Calculations on the reaction O-H* + SiH3Cl → O-SiH3* + HCl (first ligand exchange) on α-cristobalite SiO2(101) with 4.9 single silanols per nm² (1.63 nm² cell) with HSE06-D3(BJ)//r2SCAN+rVV10 yield a lowest unoccupied orbital energy of the slab on the vacuum scale after the step, once any gaseous product has left of -1.34 eV.